First-principles data

trigonal Se6 Sn3 Te2 Zr1 (P3m1, trigonal) (constrained to the ZrPt₃Se₆Te₂ lattice) was studied in DFT (LDA), where its density of states within about 0.4 eV of the Fermi level equals 0.302 states/eV per atom.

rhombohedral Fe-Ir-Al compound Fe₆IrAl (R-3m, rhombohedral) was studied in hybrid DFT (HSE06), where its density of states within about 0.2 eV of the Fermi level equals 0.193 states/eV per atom, its spin polarisation near the Fermi level equals 39.96 % and its largest spin moment on one atom equals 3.291 μB.

monoclinic Ti-Nb-Al compound Ti₂NbAl₉ (C2/m, monoclinic) was studied in PET-MAD-S 1.6 (machine-learned potential), where its bulk modulus equals 106 GPa.

orthorhombic W-Ir-Pt-Ag compound W₄Ir₂PtAg (Pmm2, orthorhombic) (under biaxial strain of +1% in the (001) plane) was studied in PET-MAD-S 1.6 (machine-learned potential), where its volume equals 15.4 Å³/atom.

BaZn2Si (P63/mmc) was studied in PET-OMat-S (machine-learned potential), where its volume equals 24.2 Å³/atom.

rhombohedral ZnMn₂SnO₆ (zinc manganese tin oxide) (R3, rhombohedral) (ferromagnetic (0001) sheets with alternating magnetization) was studied in DFT-PBEsol, where its largest spin moment on one atom equals 3.870 μB and its energy relative to the ferromagnetic start equals -27.13 meV per Mn atom.

Within r2SCAN+rVV10, rhombohedral Cu1 O6 Si2 Sn1 (R-3, rhombohedral) is found to have a formation energy of -2.11 eV/atom.

orthorhombic Ti-Nb-W-Cu compound Ti₄NbW₃Cu₄ (Amm2, orthorhombic) was studied in DFT (r2SCAN), where its density of states within about 0.4 eV of the Fermi level equals 0.639 states/eV per atom and its energy relative to the I4mm order equals 2.169 meV/atom.

Mn3Cu2IrSi6 (C2/m) was studied in r2SCAN+rVV10, where its formation energy equals -0.05 eV/atom.

Sn4GeTe5 (I4) (+3% biaxial strain in the (001) plane) was studied in DFT (r2SCAN), where its mean electron effective mass equals 0.22 m_e.

Within r2SCAN+D3(BJ)-ATM, rhombohedral Se1 Te2 Y4 (R-3m, rhombohedral) is found to have a density of states within about 0.2 eV of the Fermi level of 0.870 states/eV per atom.

Within DFT (r2SCAN), rhombohedral Fe-Cu-Al compound FeCu₂Al₄ (R-3m, rhombohedral) is found to have a density of states within about 0.2 eV of the Fermi level of 0.326 states/eV per atom and an energy relative to the R3m structure of -44.01 meV/atom.

Within DFT (r2SCAN), tetragonal Ga₅Al₂Sb₇ (gallium aluminum antimonide) (I-4m2, tetragonal) (+2.4% uniaxial strain parallel to [001]) is found to have a volume of 29.3 Å³/atom.

orthorhombic Cu-Ag compound CuAg (Pmma, orthorhombic) was studied in EAM (force field), where its lowest optical phonon at the zone centre (negative if imaginary) equals 78.15 cm⁻¹.

Within hybrid DFT (HSE06), B20 iron monosilicide (ε_biax = -4.5% in the (110) plane, all other strains zero) is found to have a mean distance to the nearest neighbour of 2.180 Å, a shortest distance from Fe to its first shell of neighbours of 2.159 Å and a longest distance from Fe to its first shell of neighbours of 2.660 Å.

Within hybrid DFT (HSE06), Hf3TaSiGe (C2) is found to have a computed band gap of 0.00 eV.

Within DFT (r2SCAN), trigonal Au5 Cu4 Ge2 Sb1 (P3m1, trigonal) is found to have a density of states within about 0.4 eV of the Fermi level of 0.340 states/eV per atom.

Within DFT (r2SCAN), tetragonal Ti-W-Ru-Co compound Ti₃WRu₃Co (P4mm, tetragonal) is found to have a density of states within about 0.2 eV of the Fermi level of 0.375 states/eV per atom, a spin polarisation near the Fermi level of 15.55 %, a shear modulus (Hill average) of 112.3 GPa, a Young's modulus (Hill average) of 290.5 GPa, an elastic constant C11 of 404.2 GPa and an elastic constant C12 of 138.0 GPa.

monoclinic ordered Ga₀.₈₇₅Al₀.₁₂₅N (Cm, monoclinic) (8 GPa) was studied in DFT-PBEsol, where its volume equals 10.8 Å³/atom.

Within rev-vdW-DF2, rhombohedral ordered In₀.₇₅Ga₀.₂₅Se₀.₇₅S₀.₂₅ (R3m, rhombohedral) ([11-20], [0001] shear strain component = +1.2%) is found to have an energy relative to the unstrained cell of 0.124 meV/atom and a shear stress of 0.117 GPa.

MgZnSSe (R3m) (+1% biaxial strain in the (10-10) plane) was studied in DFT-PBEsol, where its volume equals 22.8 Å³/atom.

triclinic ordered Ca₀.₅Sr₀.₅PTe₁.₅Se₁.₅ (P1, triclinic) was studied in r2SCAN+D3(BJ), where its mean electron effective mass equals 0.72 m_e.

Within LDA+SOC, trigonal NbW₂MoTe₈ (niobium tungsten molybdenum telluride) (P3m1, trigonal) is found to have a density of states within about 0.4 eV of the Fermi level of 0.332 states/eV per atom.

tetragonal Ni₅Mn₂Sb (nickel manganese antimonide) (I4/mmm, tetragonal) was studied in DFT-PBEsol, where its formation energy equals -0.15 eV/atom.